Computed values

We ran r2SCAN on interstitial O at the coincidence interface of B20 CoSi(001) with TiN(001) (one solute atom per 0.77 nm², matched at 4:9 surface cells, rotated by 0°, TiN strained by -2.4% and -2.4%) (remark: not checked against measurements; an idealized interface, with no sites tried inside the TiN; may not be fully relaxed; the host has moments that may be an artifact; the interface was relaxed in a higher electronic state) and found that its interstitial-solute segregation energy to the TiN fracture surface from bulk CoSi (negative for favorable segregation) is -4.55 eV.
When an O atom (bonded to 3 In and 1 Zn; 3.78 Å from the defect) at interstitial H (charge -1; as a hydroxyl; nearest metals Ga at 2.3 Å, In at 2.4 Å, In at 2.6 Å, Zn at 2.7 Å and In at 2.9 Å) in amorphous In-Ga-Zn oxide (In:Ga:Zn = 2:1:2) is calculated with LAK on r2SCAN geometries (remark: such values missed their lab check; a learned potential made the glass; metals trap two of the electrons, and in HSE06 such forms are almost never as stable as charge +1), the ¹⁷O quadrupolar coupling constant C_Q is 2.35 MHz.